Simulation summary

Formula	Symmetry	Case	Theory	Remark	Work function φ [eV]
ScNbN2	P63/mmc, no. 194	(11-20) face, 6.1 Å film	AM05	-	2.62
PtCu6	R-3, no. 148	(10-11) face, 12.9 Å film	DFT-r2SCAN	-	4.43
AuAg4In	P3m1, no. 156	(11-20) face, 7.4 Å film	DFT-PBEsol	-	4.32
Pd5Au2Zn2	C2/m, no. 12	(010) face, 4.0 Å film	SG4	-	4.96
CaSc2Pt3	P4/mmm, no. 123	(110) face, 9.2 Å film	r2SCAN+SOC	-	3.40
SrMg2PtSi	I4mm, no. 107	(100) face, 8.8 Å film	DFT-PBEsol	-	3.48
CaCu9Cd2	P4/mbm, no. 127	(100) face, 4.1 Å film	DFT-r2SCAN	-	4.39
CaRhP	I41md, no. 109	(110) face, 10.2 Å film	DFT-PBEsol	-	3.81
TiGe	-	slab model of the (001) surface, about 9 Å thick	MS1	-	3.88
LaAg2Zn	R-3m, no. 166	(11-20) face, 6.9 Å film	DFT-PBEsol	-	3.60
Mg5TiIr6	-	slab model of the (001) surface, about 13 Å thick ({110} on the underlying cubic axes), with Cd for the outermost Mg	SOGGA	-	4.27
Ca3InGa	-	slab model of the (001) surface, about 8 Å thick ({110} on the underlying tetragonal axes), with Y for the outermost Ca	MS-B86bl	-	3.32
BaPdInSn2	I4mm, no. 107	(100) face, 4.8 Å film	DFT-HSE06	-	3.59
Ag2AsSe3	Imm2, no. 44	(010) face, 12.0 Å film	r2SCAN+SOC	doubtful	5.38
RuNiSi	Pnma, no. 62	(001) face, 10.4 Å film	DFT (LDA)	-	5.02
YTaGe	P4/nmm, no. 129	(100) face, 4.0 Å film	DFT-r2SCAN	-	3.29